monoclinic Al$_{6}$P$_{3}$SbAs$_{2}$ (Cm, monoclinic) by DFT-PBEsol => hole eff. mass (directional harmonic avg.) 0.328 m_e, Voigt–Reuss–Hill shear modulus 38.44 GPa, Young's modulus (Voigt–Reuss–Hill average) 98.39 GPa, ν$_{VRH}$ 0.280, empirical-model Hv 5.804 GPa
monoclinic ordered Y$_{2}$Se$_{0.5}$S$_{2.5}$ (Cm, monoclinic) by r2SCAN+D3(BJ) => hole eff. mass (directional harmonic avg.) 0.697 m_e
monoclinic Ca$_{6}$Si$_{2}$SO (C2/m, monoclinic) by BEEF-vdW => hole eff. mass (directional harmonic avg.) 0.264 m_e, highest zone-center phonon frequency of the computed cell 329.5 cm^-1
monoclinic Cs$_{2}$Rb$_{3}$KAt$_{6}$ (Cm, monoclinic) by DFT-PBEsol => hole eff. mass (directional harmonic avg.) 0.884 m_e, Voigt–Reuss–Hill shear modulus 4.44 GPa, Young's modulus (Voigt–Reuss–Hill average) 11.58 GPa, highest zone-center phonon frequency of the computed cell 98.12 cm^-1, energy of mixing ΔE$_{mix}$ (reference states: CsK$_{2}$At$_{3}$ and CsRb$_{2}$At$_{3}$, both in space group P-3m1) 0.760 meV atom⁻¹, ν$_{VRH}$ 0.303
tetragonal Cs$_{2}$MoOBr$_{5}$ (I4mm, tetragonal) by DFT (r2SCAN) => hole eff. mass (directional harmonic avg.) 2.433 m_e, largest local magnetic moment (spin contribution) 0.475 μB
orthorhombic Hf$_{2}$N$_{2}$Se (Immm, orthorhombic) by DFT-PBEsol => hole eff. mass (directional harmonic avg.) 0.366 m_e, Voigt–Reuss–Hill shear modulus 62.19 GPa, Young's modulus (Voigt–Reuss–Hill average) 161.6 GPa, ν$_{VRH}$ 0.299, speed of sound (longitudinal, polycrystalline) 4.933 km/s
monoclinic BaCuSbSe$_{3}$ (P2$_{1}$/m, monoclinic) by DFT-PBEsol (remark: doubtful) => hole eff. mass (directional harmonic avg.) 1.246 m_e
ScSb3Ga4O12 (P2) by DFT (r2SCAN) (remark: doubtful) => hole eff. mass (directional harmonic avg.) 1.274 m_e
rhombohedral CsRhSe$_{2}$ (R3m, rhombohedral) by DFT (r2SCAN) => hole eff. mass (directional harmonic avg.) 1.175 m_e
monoclinic SrCaYAgSe$_{4}$ (P2/m, monoclinic) by DFT (LDA) => hole eff. mass (directional harmonic avg.) 0.474 m_e, energy of mixing ΔE$_{mix}$ (reference states: Ca$_{2}$YAgSe$_{4}$ and Sr$_{2}$YAgSe$_{4}$, both in space group P2/m) -5.969 meV atom⁻¹
monoclinic ordered BaS$_{0.8}$Se$_{0.2}$ (C2/m, monoclinic) by mTASK => hole eff. mass (directional harmonic avg.) 0.931 m_e
trigonal AlAsSiS (P3m1, trigonal) by r2SCAN+D3(BJ) => hole eff. mass (directional harmonic avg.) 0.497 m_e
RbInO2 (R3m) by DFT-PBEsol (remark: doubtful) => hole eff. mass (directional harmonic avg.) 1.825 m_e
monoclinic MgZn$_{2}$HgTe$_{4}$ (Pm, monoclinic) by BLYP => hole eff. mass (directional harmonic avg.) 0.155 m_e
CsTlCu2Cl4 (I222) by HSEsol+SOC => hole eff. mass (directional harmonic avg.) 1.466 m_e
hexagonal KBC (P6$_{3}$/mmc, hexagonal) by TASK => hole eff. mass (directional harmonic avg.) 0.519 m_e
AgCuScAlS4 (I-4) by SOGGA11 => hole eff. mass (directional harmonic avg.) 1.371 m_e
cubic NaCdCl$_{3}$ (Pm-3m, cubic) by DFT (LDA) => hole eff. mass (directional harmonic avg.) 0.505 m_e
tetragonal Na$_{2}$InGaS$_{4}$ (I-4, tetragonal) by AK13 => hole eff. mass (directional harmonic avg.) 1.327 m_e
monoclinic In$_{2}$AlGaS$_{2}$Se$_{2}$ (Pm, monoclinic) by r2SCAN+rVV10 => hole eff. mass (directional harmonic avg.) 0.444 m_e
tetragonal YSi$_{2}$TaO$_{8}$ (I-4m2, tetragonal) by GAM => hole eff. mass (directional harmonic avg.) 2.604 m_e
orthorhombic BaCu$_{2}$HfSe$_{4}$ (I222, orthorhombic) by DFT-PBEsol => hole eff. mass (directional harmonic avg.) 0.457 m_e
tetragonal CaAcGaO$_{4}$ (I4mm, tetragonal) by DFT-PBEsol (remark: doubtful) => hole eff. mass (directional harmonic avg.) 1.143 m_e
tetragonal KLiMgTe$_{2}$ (I-4m2, tetragonal) by DFT-PBEsol => hole eff. mass (directional harmonic avg.) 0.649 m_e, Voigt–Reuss–Hill shear modulus 8.05 GPa, Young's modulus (Voigt–Reuss–Hill average) 21.33 GPa, elastic modulus C$_{11}$ 46.50 GPa, elastic modulus C$_{12}$ 7.12 GPa